DFT-PBEsol run on Ge3HSi, nanosheet, with Br for the outermost H finished: mean NN distance = 2.370 angstrom, vertical distance between the top and bottom atoms = 15.17 angstrom, dNN between a substituted site and the rest of the film = 2.315 angstrom